## Si adatom on the C40-type TaSi2(10-12) surface terminated by Si atoms, unreconstructed surface, lowest-energy termination
RPBE results
remark: the same calculation in r2SCAN missed its lab check on pure metals' adatoms; uses lower magnetic states in which it wasn't relaxed; this ideal face wouldn't be stable in equilibrium
barrier height for migration along the [010] direction: 0.82 eV
migration energy barrier E_m along [010] with respect to the path's lowest metastable configuration: 0.41 eV
migration energy E_m for motion across [010]: 1.02 eV
migration barrier across [010] relative to the lowest metastable state on the path: 0.63 eV

## Cu in Fm-3m, vacancy-mediated migration of iron, on the Cu sublattice, in a pair with one Cu vacancy
PBEsol on r2SCAN geometries results
remark: not checked against measurements
activation energy for migration in three dimensions: 0.88 eV
highest transition-state energy among the impurity hops, referenced to the ground-state impurity–vacancy complex: 0.88 eV
solute–vacancy binding enthalpy at 0 K (positive when the pair is bound): 0.03 eV

## Si vacancy on Si-terminated fluorite CoSi2(111), unreconstructed surface, lowest-energy termination
r²SCAN results
remark: this method missed its lab check on pure metals' adatoms; this ideal face wouldn't be stable in equilibrium
hopping barrier: 1.06 eV
Q (E_f + E_m) for the stoichiometric crystal at 300 °C: 2.41 eV

## TiB2 in P6/mmm, vacancy-mediated migration of aluminum, on the Ti sublattice, in a pair with one Ti vacancy
r²SCAN results
remark: not checked against measurements; activation energies built on it missed their lab check
migration barrier within the (001) plane: 5.63 eV
upper-bound activation energy for migration in three dimensions: 8.82 eV
highest transition-state energy among the impurity hops, referenced to the ground-state impurity–vacancy complex: 1.88 eV